crystal & symmetry & system & theory & remark & substitution energy E_sub [eV] \\
\hline
TaNb5N6 & Cm & Bi on the Nb site (BiNb) (site 1 of 5), site fraction 1/15 & SevenNet-0 (machine-learned potential) & - & 5.55 \\
WMo3Ge4Si4 & P4mm & Ga on the Si site (GaSi) (next to 3 Ge, 3 Mo, 2 Si and 2 W), site fraction 1/8 & PET-OMAD-S (machine-learned potential) & - & 0.54 \\
YScSi2O7 & C2 & Bi on the Si site (BiSi), site fraction 1/6 & r2SCAN & - & 8.34 \\
W2SeTe3 & Pm & Bi on the Te site (BiTe) (site 1 of 6), site fraction 1/12 & rev-vdW-DF2 & doubtful: it includes the strain energy of another functional's geometry & 1.06 \\
RhPtO4 & Cmmm & Bi on the Rh site (BiRh), site fraction 1/4 & PET-MAD-S 1.6 (machine-learned potential) & - & 0.12 \\
InLiO & P4/mmm & N on the O site (NO), site fraction 1/8 & SevenNet-0 (machine-learned potential) & - & 4.11 \\
LaPd2Ge2 & I4/mmm & Ba on the La site (BaLa), site fraction 1/5 & LAK & doubtful: it includes the strain energy of another functional's geometry & 1.33 \\
YSc2AlN4 & P2/m & Sr on the Y site (SrY), site fraction 1/4 & r²SCAN+rVV10 & doubtful: it includes the strain energy of another functional's geometry & 4.88 \\